PBEsol+U gives a neutral Li interstitial in Mg6NiO8 (Fm-3m) (60-atom cell) a net spin moment of the cell of 1 μB and a largest spin moment on one atom of 0.953 μB.
r²SCAN predicts that neutral V_F in tetragonal GdSF (P4/nmm) (24-atom supercell) has a net spin moment of the cell of 57 μB and a largest spin moment on one atom of 7.024 μB.